With r2SCAN, we obtain for Mg_Ag in intermetallic Pt₂ZnAg (P4/mmm) (1/8 substitution) a density of states within about 0.4 eV of the Fermi level of 0.354 states/eV per atom. Calculations on S_P (site 1 of 3) in Ga₂Al₂NP₃ (Pm) (dopant: S, 16.7%) with r2SCAN yield a theoretical gap between filled and empty levels of 0.000 eV. Calculations on a (001) surface slab of iron boride (FeB) (around 7 angstroms thick, outermost boron swapped out for phosphorus) with PBEsol yield a mean distance to the nearest neighbour of 2.012 Å, a height between the outermost atoms of 6.793 Å and a distance from a replaced site to the nearest atom of the rest of the film of 2.182 Å. With WC, we obtain for the (100) surface of In3AsSb2 (I-4m2) (6.8 Å film) an electron affinity of 4.39 eV. With LDA, we obtain for the (0001) face of indium copper oxide (InCu₃O₂) (R-3m) (9.7 Å thick layer) a work function of 5.01 eV. Calculations on Al₃Ga₅Te₂Se₂S₄ (P1) with r2SCAN (remark: doubtful: it includes the strain energy of another functional's geometry) yield an energy of mixing from Al4TeSeS2 and Ga4TeSeS2 in the Pm structure of -24.36 meV/atom. Calculations on a nanosheet of MoSeS (C2/m) (2L) with LDA yield an electron affinity of 4.36 eV. Calculations on GaAlNP (Cm) with PET-OMAD-S (machine-learned potential) yield a volume of 15.0 Å³/atom. With PBE, we obtain for FeNiSn2 (P6/mmm) a volume of 18.0 Å³/atom. With PBEsol, we obtain for magnesium zinc cadmium oxide (Mg₆ZnCdO₈) (Cm) a hole mass (harmonic mean over directions) of 1.136 m_e and an energy of mixing from Mg3ZnO4 and Mg3CdO4 in the Pm structure of 4.046 meV/atom. With PBEsol, we obtain for Bi_Sn in SnSiO₄ (C222₁) (1/4 substitution) a theoretical widest gap near the Fermi level of 1.786 eV and a theoretical gap between filled and empty levels of 0.346 eV. With HSE06@PBE, we obtain for InGaAl2O6 (P1) a theoretical widest gap near the Fermi level of 3.869 eV and a theoretical gap between filled and empty levels of 3.869 eV. In the lab, bulk PtSi (B31, Pnma) shows a band gap of 0 eV (a metal, no gap). With PW91, we obtain for orthorhombic PtSi (100) (14.0 Å thick layer) a theoretical band gap of 0.00 eV. Calculations on MgCdGe₂As₄ (I-4) with PBE0 (remark: doubtful: it includes the strain energy of another functional's geometry) yield an energy of mixing from CdGeAs2 and MgGeAs2 in the I-42d structure of -4.230 meV/atom. With r2SCAN+rVV10, we obtain for the (001) face of natroxalate (NaCO₂) (20.8 Å thick layer) a work function of 4.55 eV. With LDA, we obtain for HfNbCN (11-20) (R3m) (7.9 Å thick layer) a work function of 3.75 eV. With TPSS, we obtain for neutral V_Sb in InSbNi₂O₆ (R3) (vs. pure elements, 40 atoms/cell) (remark: not the ground state; doubtful: it includes the strain energy of another functional's geometry) a formation energy of 7.45 eV. Calculations on the (100) surface of RbAuO2 (Cmcm) (9.4 Å film) with PBE yield an ionization energy of 3.49 eV. Calculations on K₃BrI₂ (10-10) (P-3m1) (8.6 Å thick layer) with PBE yield an electron affinity of 1.56 eV. With r2SCAN, we obtain for SiGeO4 (P21) a shortest distance between two atoms of 1.602 Å. With PBEsol, we obtain for Cl substituting for C in rock-salt NbC (Fm-3m) (6.25% Cl) a density of states within about 0.4 eV of the Fermi level of 0.328 states/eV per atom. With r2SCAN, we obtain for neutral Cᵢ in tungsten titanium carbide (WTi₃C₄) (R-3m) (32-atom simulation cell) a largest shift of a host atom of 0.479 Å. Calculations on neutral V_P (next to 1 Al and 3 Ga) in gallium aluminum phosphide (GaAlP₂) (Pmn2₁) (biaxial ε_∥ = +1.5% on (001), 32 atoms/cell) with revPBE (remark: doubtful: the moment doesn't fit the electron count, so bands are partly filled on this k-mesh) yield a net spin moment of the cell of 0.685 μB and a largest spin moment on one atom of 0.075 μB. With MACE-MPA-0 (machine-learned potential), we obtain for Cs2AgInBr2Cl4 (I4/mmm) an elastic Debye temperature of 150.3 K.